Computed values

When the gas-phase reaction SnMe3(SH) → SnMe3 + SH is calculated with PBE0-D3(BJ), the Sn-S distance to the leaving ligand in the reactant is 2.427 Å, the total Wiberg-Mayer bond order to the leaving ligand is 0.88, the relaxed force constant of the bond that breaks is 176 N/m, the Bader charge on the leaving ligand in the reactant is -0.51 e and the electronic dissociation energy to unrelaxed fragments is 336 kJ/mol. When the gas-phase reaction Sn(SMe)4 → Sn(SMe)3 + SMe is calculated with PBE0-D3(BJ), the Sn-S distance to the leaving ligand in the reactant is 2.393 Å, the total Wiberg-Mayer bond order to the leaving ligand is 0.88, the relaxed force constant of the bond that breaks is 190 N/m, the Bader charge on the leaving ligand in the reactant is -0.40 e and the electronic dissociation energy to unrelaxed fragments is 286 kJ/mol.